{"compound": "tungstenite (tungsten disulfide)", "space_group": "P63/mmc, hexagonal", "system": "La replacing W, under the most favorable growth conditions for the defect", "method": "r2SCAN+rVV10 with HSE06 band edges", "formation energy at the VBM for charge state -1 [eV]": 6.46}
{"compound": "ordered Mg0.25Cd0.75O", "space_group": "Pmmm, orthorhombic", "system": "H interstitial, under the most favorable growth conditions for the defect", "method": "r2SCAN with HSE06 band edges", "formation energy at the VBM for charge state +1 [eV]": -0.58, "formation energy at the VBM for charge state 0 [eV]": 0.70}
{"compound": "InMg2PN4", "space_group": "Pmn21, orthorhombic", "system": "N self-interstitial, μi fixed by the host's decomposition phases", "method": "r2SCAN with HSE06 band edges", "formation energy at the VBM for charge state +3 [eV]": 1.78}
{"compound": "paratellurite (tellurium dioxide)", "system": "Ho replacing Te, under the most favorable growth conditions for the defect", "method": "r2SCAN with HSE06 band edges", "formation energy at the VBM for charge state +2 [eV]": 0.20}
{"compound": "CdZnTe2", "space_group": "P3m1", "system": "Gd on Cd's site, in the growth that favours it most", "method": "r2SCAN+rVV10 with HSE06 band edges", "formation energy at the VBM for charge state +1 [eV]": 0.42, "formation energy at the VBM for charge state 0 [eV]": 2.10}
{"compound": "ferroelectric orthorhombic hafnium oxide", "system": "Fe replacing Hf, under the most favorable growth conditions for the defect", "method": "r2SCAN with HSE06 band edges", "formation energy at the VBM for charge state -3 [eV]": 12.49, "formation energy at the VBM for charge state -4 [eV]": 18.07}
{"compound": "alpha-hafnium tungstate", "system": "Al replacing Hf, under the most favorable growth conditions for the defect", "method": "r2SCAN with HSE06 band edges", "remark": "further charges may be stable", "formation energy at the VBM for charge state 0 [eV]": 1.99, "formation energy at the VBM for charge state -1 [eV]": 3.77}
{"compound": "double perovskite MoZnBa2O6", "system": "Nb replacing Mo, under the most favorable growth conditions for the defect", "method": "r2SCAN with HSE06 band edges", "formation energy at the VBM for charge state -1 [eV]": 2.13}
{"compound": "LiNbO3-type zinc metastannate", "space_group": "R3c, rhombohedral", "system": "Sb replacing Sn, under the most favorable growth conditions for the defect", "method": "r2SCAN with HSE06 band edges", "formation energy at the VBM for charge state 0 [eV]": 0.27}
{"compound": "gallium nitride", "system": "Eu replacing Ga, under the most favorable growth conditions for the defect", "method": "r2SCAN with HSE06 band edges", "formation energy at the VBM for charge state 0 [eV]": 2.28, "formation energy at the VBM for charge state -1 [eV]": 4.91}
{"compound": "ordered GeTe0.875Se0.125", "space_group": "R3m, rhombohedral", "system": "As replacing Ge, Wyckoff position 3a at (0, 0, 0.5), chemical potentials most favourable to the defect", "method": "r2SCAN+rVV10 with HSE06 band edges", "formation energy at the VBM for charge state +1 [eV]": 0.29}
{"compound": "barium arsenate", "space_group": "R-3m, rhombohedral", "system": "Cl replacing O, growth environment most conducive to this defect, lattice site 6c (0, 0, 0.33)", "method": "r2SCAN with HSE06 band edges", "remark": "further charges may be stable", "formation energy at the VBM for charge state +1 [eV]": -1.00}
{"compound": "Ba2OSe", "space_group": "Pmn21", "system": "Co on Ba's site, site 2a at 0 0.07 0, in the growth that favours it most", "method": "r2SCAN+rVV10 with HSE06 band edges", "remark": "further charges may be stable", "formation energy at the VBM for charge state +3 [eV]": 1.32, "formation energy at the VBM for charge state +2 [eV]": 0.82, "formation energy at the VBM for charge state +1 [eV]": 0.91, "formation energy at the VBM for charge state 0 [eV]": 1.36}
{"compound": "Al4GeO8", "space_group": "C2/m, monoclinic", "system": "Al on the Ge site, under the most favorable growth conditions for the defect", "method": "r2SCAN with HSE06 band edges", "remark": "further charges may be stable", "formation energy at the VBM for charge state 0 [eV]": 1.08, "formation energy at the VBM for charge state -1 [eV]": 3.01}
{"compound": "Nb2Ba4TeO12", "space_group": "R3m, rhombohedral", "system": "O self-interstitial, under the most favorable growth conditions for the defect", "method": "r2SCAN with HSE06 band edges", "formation energy at the VBM for charge state +3 [eV]": -0.22}
{"compound": "trirutile zinc tantalate", "system": "W replacing Ta, under the most favorable growth conditions for the defect", "method": "r2SCAN with HSE06 band edges", "formation energy at the VBM for charge state +1 [eV]": -2.75, "formation energy at the VBM for charge state 0 [eV]": 0.62, "formation energy at the VBM for charge state -1 [eV]": 4.23, "formation energy at the VBM for charge state -2 [eV]": 8.15, "formation energy at the VBM for charge state -3 [eV]": 12.45}
{"compound": "Te2SO7", "space_group": "Pmn21, orthorhombic", "system": "Nb replacing Te, under the most favorable growth conditions for the defect", "method": "r2SCAN+rVV10 with HSE06 band edges", "remark": "further charges may be stable", "formation energy at the VBM for charge state +1 [eV]": -1.64, "formation energy at the VBM for charge state 0 [eV]": 1.63, "formation energy at the VBM for charge state -1 [eV]": 4.46, "formation energy at the VBM for charge state -2 [eV]": 7.94, "formation energy at the VBM for charge state -3 [eV]": 11.30}
{"compound": "WSb2O6", "space_group": "P-1, triclinic", "system": "Sb on the W site, 2i site at (0.27, 0.77, -0.0), under the growth conditions most favorable for the defect", "method": "r2SCAN with HSE06 band edges", "remark": "further charges may be stable", "formation energy at the VBM for charge state 0 [eV]": 1.73, "formation energy at the VBM for charge state -1 [eV]": 2.26}
{"compound": "strontium nitride fluoride", "space_group": "Fd-3m, cubic", "system": "S replacing N, under the most favorable growth conditions for the defect", "method": "r2SCAN with HSE06 band edges", "remark": "further charges may be stable", "formation energy at the VBM for charge state +1 [eV]": -0.60}
{"compound": "WSc6O12", "space_group": "R-3, rhombohedral", "system": "Sc on the W site, under the most favorable growth conditions for the defect", "method": "r2SCAN with HSE06 band edges", "formation energy at the VBM for charge state +1 [eV]": 4.09, "formation energy at the VBM for charge state 0 [eV]": 5.19, "formation energy at the VBM for charge state -3 [eV]": 8.83}
{"compound": "alpha-dibismuth trimolybdenum dodecaoxide", "system": "Nb replacing Mo, Wyckoff site 4e at 0.42, 0.65, 0.11, growth conditions giving the lowest defect formation energy", "method": "r2SCAN with HSE06 band edges", "formation energy at the VBM for charge state +2 [eV]": 0.31, "formation energy at the VBM for charge state -1 [eV]": 2.58}
{"compound": "barium orthogermanate", "space_group": "P21/c, monoclinic", "system": "Fe replacing Ge, under the most favorable growth conditions for the defect", "method": "r2SCAN with HSE06 band edges", "remark": "further charges may be stable", "formation energy at the VBM for charge state 0 [eV]": 0.06}
{"compound": "barium indate", "space_group": "Ima2, orthorhombic", "system": "La replacing Ba, under the most favorable growth conditions for the defect", "method": "r2SCAN with HSE06 band edges", "remark": "further charges may be stable", "formation energy at the VBM for charge state +1 [eV]": -1.72, "formation energy at the VBM for charge state 0 [eV]": 0.45}
{"compound": "1:2 ordered perovskite barium magnesium niobate", "system": "W replacing Nb, under the most favorable growth conditions for the defect", "method": "r2SCAN with HSE06 band edges", "remark": "further charges may be stable", "formation energy at the VBM for charge state +1 [eV]": -3.35, "formation energy at the VBM for charge state 0 [eV]": 0.24, "formation energy at the VBM for charge state -1 [eV]": 4.64}